V2RhGa (P4/mmm) / DFT (r2SCAN) / mean atomic volume 13 Å³ per atom
Cu₃Co (Pm3̄m, No. 221) / PET-OMat-S (machine-learned potential) / mean atomic volume 12 Å³ per atom
double perovskite strontium aluminum tantalate, +2.4% uniaxial strain along [001] / ωB97X / mean atomic volume 12 Å³ per atom
In₄AlPAs₄ (R3m, No. 160), -3% uniaxial strain along [11-20] / DFT (LDA) / mean atomic volume 26 Å³ per atom